DFT results

intermetallic FePd2Cu in P4/mmm was studied in r2SCAN, where its formation energy per atom equals -0.1 eV/atom.
Germanium-site chromium in palladium nickel germanide (PdNiGe) in P4/nmm (1 in 8) was studied in r2SCAN, where its cell parameter a equals 3.599 Å, its c lattice constant equals 6.277 Å, its average of the 9 shortest interatomic distances from the doping site equals 2.557 Å and its relative change in volume per atom equals 0.392 %.
Neutral antisite gold on the silver sublattice in intermetallic Au2Ag in Pnma (24-atom cell) was studied in LDA, where its N(E) within ~0.4 eV of E_F equals 0.270 states/eV per atom.
Within MS1, ordered CdS0.5Te0.5(010) surface in Pmc2_1 (7.5 Å film) (remark: doubtful: it includes the strain energy of another functional's geometry) is found to have a surface energy σ of 0.2 J/m².